Simulation summary

Crystal	Symmetry	System	Method	Remark	Result
Si(100)-(2×1)-H phase with all dimers doubly occupied as H–Si–Si–H	-	band of the Si-H stretch of SiH bonded to three Si (3 modes per cell) at the reacting site before the step Si-H* + Hf(NEtMe)4 → Si-Hf(NEtMe)3* + HNEtMe, simulation cell of 1.2 nm²	r²SCAN+rVV10	-	harmonic freq. (intensity-weighted avg.) 2156 cm⁻¹; fundamental frequency in the Morse oscillator model 2075 cm⁻¹; harmonic vibrational frequency upon H-to-D isotopic substitution 1550 cm⁻¹
corundum (Al2O3)	-	gallium-carbon pair (GaAl–CO), charge -2, C1 symmetry, local vibrational mode: the highest of 2	RPBE at r²SCAN's lattice	its lab check passed, but had no case like this; the structure may be metastable in r2SCAN	harmonic wavenumber ν̃ 1001 cm⁻¹
OH-terminated amorphous SiO2 (4.1 OH nm⁻²)	-	band of the skeletal bend at Si bonded to C and three O (the lower in wavenumber of 2 such; 2 modes per cell) at the reacting site after the step O-H* + SiPh(OMe)3 → O-SiPh(OMe)2* + MeOH, simulation cell of 1.5 nm²	DFT-PBEsol	such values missed their lab check in r2SCAN+rVV10; one small patch, and a learned potential made the glass; the product may have lower forms; less sure, as it couples to atoms that were held	harmonic freq. (intensity-weighted avg.) 471 cm⁻¹
monoclinic HfO2	P21/c	C on O's site next to Y on Hf's site, charge 0, at a 3-fold site of O, C1 symmetry, local vibrational mode: the only one	PBEsol at r²SCAN's lattice	its lab check passed, but had no case like this	harmonic wavenumber ν̃ 893 cm⁻¹